Computed values

At the LAK on r2SCAN geometries level, an O atom (bonded to 1 Ga and 3 Zn; 3.62 Å from the defect) at interstitial H (charge +1; as a hydroxyl; nearest metals In at 2.4 Å, In at 2.7 Å, Zn at 2.8 Å, Ga at 2.8 Å and In at 2.9 Å) in amorphous form of InGaZnO4 (remark: such values missed their lab check; a learned potential made the glass) shows a ¹⁷O quadrupole coupling constant (C_Q) of -2.37 MHz. According to HSE06 on r2SCAN geometries, an O atom (bonded to 1 Ga and 3 Zn; 2.86 Å from the defect) at interstitial H (charge +1; as a hydroxyl; nearest metals Zn at 2.4 Å, Zn at 2.6 Å, Zn at 2.6 Å, Zn at 3.0 Å and Ga at 3.0 Å) in amorphous Ga-Zn oxide (Ga:Zn = 1:5) (remark: such values missed their lab check; a learned potential made the glass) has a ¹⁷O quadrupole coupling constant (C_Q) of -3.93 MHz. At the r²SCAN level, an O atom (bonded to 3 In; 2.77 Å from the defect) at an O vacancy holding two H (charge 0; as two H on metals; the missing O was bonded to 4 In; nearest metals In at 2.1 Å, In at 2.4 Å, In at 2.7 Å, In at 2.8 Å and In at 3.5 Å) in amorphous form of In2O3 (remark: not checked against measurements; a learned potential made the glass; includes a lasting rearrangement of the glass; with the core hole its sign may differ) shows an O 1s XPS binding energy shift (initial-state approximation) referenced to the mean of all O sites in the defect-free film of -0.12 eV and an O 1s binding energy shift without final-state effects, relative to the same atom in the absence of the defect of -0.12 eV. At the PBEsol + non-self-consistent spin-orbit coupling on rescaled r2SCAN geometries level, a free-standing [001] nanowire (d = 1.03 nm) of WSi2 in #139 (wire stoichiometry W16Si32, 48 atoms in the 1D unit cell, temperature 300 K, axial current flow) (remark: not checked against measurements) shows a conductance in the ballistic limit of 6.09 G₀, a ballistic Landauer conductance per cross-sectional area G/A of 0.573 ×10¹⁵ S/m², a ballistic conductance per unit area relative to bulk of 3.88 and a conductivity relative to bulk at the same constant relaxation time of 1.97. At the r²SCAN level, an O atom (bonded to 3 In; 3.07 Å from the defect) at interstitial H (charge +1; as a hydroxyl; nearest metals In at 2.7 Å, In at 2.8 Å, In at 2.9 Å, In at 3.0 Å and In at 3.1 Å) in In-Ga-Zn oxide (amorphous, 4:1:1 metal atomic ratio) (remark: not checked against measurements; a learned potential made the glass; includes a lasting rearrangement of the glass; without the cell's charged background, about 0.2 eV higher per unit of positive charge; with the core hole its sign may differ) shows an O 1s XPS binding energy shift (initial-state approximation) referenced to the mean of all O sites in the defect-free film of -0.49 eV and an O 1s binding energy shift without final-state effects, relative to the same atom in the absence of the defect of 0.12 eV. According to r2SCAN+rVV10, a free-standing (010) film of 2 cation layers cut from polar orthorhombic (Pca21) HfO2 (polar axis c, with 2 × (O replaced by 2 F) on each face per 26 Å² cell) (remark: not checked against measurements; the film left that phase as it relaxed, and what it became depends on the search) has a separation of cation layers 1 and 2 (layer 1 outermost, mean of the two faces) of 2.803 Å. At the r²SCAN level, the C_O substitution in the Ru(0001)/amorphous SiO2/Ru(0001) sandwich containing 1.1 extra O per nm² (mixed Ru/Si site (1 Ru, 1 Si), 1.1 Å from the electrode's outermost plane at interface 1, 10.5×10¹³ cm⁻²) (remark: one site in one model; the defect moves or rebonds away from this site; only its sign was checked against measurements) shows a shift of the metal/oxide barrier for electrons (positive toward higher effective work function) of -0.12 eV. According to r²SCAN, nitrogen incorporated in place of oxygen in an amorphous In-Ga-O network (In-to-Ga ratio of 2 to 1) (replacing O that was bonded to In at 2.12, 2.15, 2.24 and 2.26 Å, Fermi energy at the conduction band edge, with respect to ½N2 and ½O2) (remark: a learned potential made the glass; not checked against measurements, and a related check on crystals missed; one site in one model) has a charged-state formation energy (q = +1) of 4.57 eV and a charged-state formation energy (q = -1) of 4.14 eV. At the r2SCAN+rVV10 level, HfCl4 adsorbed on silicon (100)-(2×1) with one NH2 and one H on every dimer, the NH2 groups lined up on the same side of the row (intact molecule, surface coverage 0.85 nm^-2) shows a shortest bond from adsorbate Hf to surface N of 2.41 Å and a largest change in hafnium-chlorine bond length on adsorption of 0.119 Å. At the GGA-PBEsol level, tetragonal Hf0.5Zr0.5O2 (P42/nmc) whose cation sites are 3.12% Gd and 3.12% Sc and whose O sites are 1.56% vacant for charge compensation (fully relaxed, single Hf15Zr15GdScO63 SQS) (remark: not checked against measurements) shows a mean high-frequency relative permittivity of 5.33. According to B3LYP-D4/C-PCM with 12 explicit outer waters, [Ta(C3H7NO2)(OH)5] dissolved in water (octahedral, singlet, ligand bound by 1 carboxyl O, protonated at amine N; ligand, in any protonation state: β-alaninate) has an average Ta–O bond distance for coordinated carboxy groups of 2.160 Å, a mean bond length ⟨Ta–OH⟩ of 1.979 Å, a number of solute–H···OH₂ hydrogen bonds to the outer waters of 4 and a no. of H-bonds accepted from outer H₂O of 6. According to B2GP-PLYP-D3(BJ)//ωB97X-D3(BJ), the gas-phase dissociation MoCp2Me → MoCpMe + Cp (remark: not checked against measurements) has a ΔE_diss(0 K) of 4.44 eV. According to r2SCAN-D4//ωB97X-D3(BJ), the reaction LaH2(NH2)(g) + e⁻ → LaH(NH2)⁺(g) + H⁻(g) + e⁻ (remark: not checked against measurements) has a thermodynamic threshold energy at 0 K of 7.36 eV. According to rev-vdW-DF2//r2SCAN+rVV10, the reaction [CH3O]* + Ru(PhEt)(Et-chd) → [CH3O]Ru(PhEt)* + Et-chd (Ru(PhEt)(Et-chd) = (1-ethyl-1,4-cyclohexadiene)(ethylbenzene)ruthenium) at a full inhibitor layer of trimethoxy(propyl)silane (bound by Si(nPr)(OMe)3 → SiC5H13O2* + CH3O*; 1.7 per nm²), less one molecule per cell, on bare TiN(100) (1.78 nm² cell) (remark: not checked against measurements; a spectator ligand has slipped on or left its metal) has an E(adsorbed products) − E(separated reactants) of 1.49 eV. According to r2SCAN + T-matrix and Boltzmann transport, a Pb dopant on an Al site (Pb(Al)) in wurtzite AlN in #186 (charge state +1, free-carrier scattering neglected, defect concentration 1 × 10²⁰ cm⁻³, directionally averaged) (remark: this method missed its lab check on dopants that give free carriers; the defect's scattering is probably a little low) has a κL (300 K, defect IFC perturbation only) of 237 W m-1 K-1. According to r2SCAN+rVV10, the reaction Si-O + HF → Si-F + H-O of one molecule with one Si-O bond in a-SiOₓ (x = 1.5, Si44O66 model) (3 typical bonds, averaged) (remark: this method missed its lab check on reaction energies; the glass is a bond-switching model) has a product-state energy with the free molecule plus empty glass as the zero of energy (negative = more stable) of 0.22 eV. At the PBEsol ΔSCF on r2SCAN+rVV10 geometries level, an O atom (bonded to H and C, and to Ru of the surface; donating an H bond to O) of intact adsorbed acetylacetone (enol) on bare Ru(0001) (coverage 0.99 per nm²) (remark: not checked against measurements) shows a core-level O 1s binding-energy shift (relative to O bonded to H and C in gaseous Hacac, after adding the adsorbate-free surface's work function) of -0.85 eV. At the HSE06 ΔSCF on r2SCAN+rVV10 geometries level, a Cl atom (bonded to Mg of the surface) of reacted SiMe3Cl (split into C3H9Si (on O) and Cl (on Mg)) on bare (100) face of MgO (surface coverage 0.71 nm⁻²) (remark: its lab check passed, but had no case like this; other products may be lower) shows a binding energy Eb of the chlorine 2p3/2 level with respect to the vacuum level of the surface without adsorbates (calibrated to one measured line) of 201.05 eV. According to HISS, F on O's site in amorphous In-Ga oxide (In:Ga = 3:1) (at an O site originally bonded to Ga at 1.89 Å, Ga at 1.98 Å, In at 2.15 Å, In at 2.45 Å, Fermi level at the conduction band minimum, against ½F2 and ½O2) (remark: a learned potential made the glass; not checked against measurements; one site in one model) has a charged-state formation energy (q = +1) of -0.69 eV and a charged-state formation energy (q = -1) of 2.10 eV. According to binary-encounter-Bethe (BEB) theory on Hartree-Fock orbitals with an ωB97M-V threshold, gaseous AlF3(thf) (name: trifluoro(tetrahydrofuran)aluminium) (remark: not checked against measurements) has an electron-impact total ionization cross section (TICS) at 12 eV of 0.0124 Å², an electron-impact total ionization cross section (TICS) at 15 eV of 0.306 Å², an electron-impact total ionization cross section (TICS) at 20 eV of 2.47 Å², an electron-impact total ionization cross section (TICS) at 30 eV of 7.33 Å², an electron-impact total ionization cross section (TICS) at 50 eV of 12.4 Å² and an electron-impact total ionization cross section (TICS) at 70 eV of 14.2 Å². According to r²SCAN, solute F at the coherent Ir(111)/Ru(0001) heterointerface (one solute per 0.77 nm² of interface, lattice-matched at 1:1 surface cells with a 0° twist, mismatch strain of 0.5% and 0.5% taken up by Ru) (remark: this method missed its lab check; an idealized interface, with no sites tried inside the Ru; the conductor would break within itself first) has a free-surface minus interface segregation energy per solute atom (Rice-Wang, negative = embrittling), with the solute on the Ir fracture surface of -3.91 eV and a ΔW_sep per unit area, solute staying with the Ir slab on separation of -0.82 J/m². At the DFT-LDA level, perovskite CaHfO3 ((001) film at +2% biaxial strain, space group P21/m, pseudocubic axes a ≤ b) (remark: the same calculation in PBEsol on the r2SCAN+rVV10 structure missed its lab check) shows an a-axis high-frequency permittivity ε∞ of 4.50, an ε∞ (E ∥ b) of 4.44 and a high-frequency relative permittivity parallel to the c axis of 4.46. At the RPBE//rev-vdW-DF2 level, AlClI2(ads) → AlI2(ads) + Cl(ads) on Al-terminated γ-TiAl(110) shows a transition-state energy relative to the adsorbed reactant of 0.15 eV and a saddle-point energy with respect to the gaseous reactant of -1.15 eV. At the HSE06 on r2SCAN geometries level, a Zn atom (bonded to 3 O and 1 H; to 4 O without the defect; 1.76 Å from the defect) at interstitial H (charge -1; as H on metal; nearest metals Zn at 1.7 Å, Zn at 1.8 Å, In at 2.7 Å, Zn at 2.7 Å and Zn at 2.9 Å) in amorphous In-Zn mixed oxide with a molar In-to-Zn ratio of 1:3 (remark: such values missed their lab check; a learned potential made the glass; usually not the lowest form at this charge) shows a C_Q(⁶⁷Zn) of 19.2 MHz. According to HSE06 on r2SCAN geometries, InGaZnO4 (R3m) with W on 25% of the Ga sites (3.1×10²¹ cm⁻³) (crystal with Ga and Zn in separate layers, periodic array of neutral dopants, at the undoped r2SCAN lattice, site symmetry m, no spin-orbit coupling) (remark: not checked against measurements; another form is close in energy, and other methods may prefer it; dopant states pin the Fermi level, so the carrier count is an estimate) has an electron Fermi energy (EF − Ec) from the unperturbed host band structure at the same carrier concentration of 0.651 eV and a density of states at EF with the host bands unperturbed and EF shifted to give the same electron concentration of 9.8e+20 per eV per cm³. At the ωB97M-V//PBE0-D3(BJ) level, gaseous Fe(CO)4(PMe3) shows an electronic ground-state spin multiplicity of 1. According to CCSD(T) with measured sublimation enthalpies and rev-vdW-DF2's formation energy of the solid, NiSi2(s) formation via Ni(PF3)4(g) + 2 SiH3Cl(g) → NiSi2(s) + 4 PF3(g) + 2 H2(g) + 2 HCl(g) has a change in enthalpy on reaction, ΔH, at 298 K of 1.74 eV. At the DD-r2SCAN level, a Sn-site vacancy (V(Sn)) in rutile SnO2 in #136 (charge-state-specific ground-state geometry) (remark: the same atoms are lower as another defect; a doubtful state; the spin is unsure; not checked against measurements) shows a relaxation volume ΔV_rel of the 0 charge state of 4.2 Å3, a dE_f/dε for biaxial strain in the (001) plane, tension positive, q = 0 of -61 meV/%, a minimum ∂E_form/∂ε over orientations, uniaxial tension along [100] with lateral relaxation, charge state 0 of -46 meV/% and a strain derivative of the defect formation energy for uniaxial stress along [100] (tensile strain positive), charge state 0, maximum over defect orientations of 22 meV/%. At the scalar-relativistic CCSD(T) level, a single gas-phase pair of neutral Mo and Tc atoms (lowest-energy electronic solution found, classical scattering integral over the repulsive part of the pair potential, energy as ECM) (remark: not checked against measurements; less sure, as one determinant describes the pair poorly) shows a momentum-transfer cross section at 100 eV of 4.34 Å², a momentum-transfer cross section at 300 eV of 2.96 Å², a momentum-transfer cross section at 1000 eV of 1.75 Å² and a momentum-transfer cross section at 3000 eV of 0.931 Å². At the transition-state theory on HSE06-D3(BJ)//r2SCAN+rVV10 level, dicarbonyl(cyclopentadienyl)(ethyl)ruthenium adsorbed on amorphous Ta2O5 surface bearing 4.7 OH groups per nm² (1.27 nm² slab cell, gas phase at 10 Pa) (remark: not checked against measurements; one patch of a glass that a learned potential made; the slab has a lower form) shows a log10 of the fractional coverage of physisorbed or chemisorbed intact molecules in equilibrium with the gas at 250 °C, not counting reactions of -2.3. At the LAK + Landauer transport level, S interstitial at the asymmetric Σ75 (3 -4 0)/(2 -11 10) grain boundary in fcc Cu (misorientation 52.2°) (site no. 2 of 62 in order of increasing energy from a machine-learning potential, 1.04 solutes per nm²) (remark: the same calculation in r2SCAN missed its lab check on pure metals' clean boundaries) shows a ΔγGB (specific resistance change from the clean GB) of 0.111 fΩ m², an area-normalized resistance of 0.313 fΩ m², a mean electron reflectance of 26.7 % and a ballistic Landauer conductance per unit area of 0.8546 ×10¹⁵ S/m². According to r²SCAN, Hf0.5Zr0.5O2 (polar orthorhombic, Pca2_1) with Ca on 3.12% of cation sites and O-site vacancies of which 1.56% of O sites are compensating and 1.56% uncompensated (zero stress, single Zr16Hf15CaO62 SQS, homogeneous polarization switching via the tetragonal phase) (remark: not checked against measurements) has a ΔEsw (switching barrier) of 50.0 meV per formula unit, an E_reversed − E_initial (dopants fixed in place) of 21.2 meV per formula unit and a switched charge density along c divided by two (Ps) of 47.1 μC/cm2.